DFT results

## ScRuGa (space group Imma)
r²SCAN results
magnetic moment per atom: 0.00 μB/atom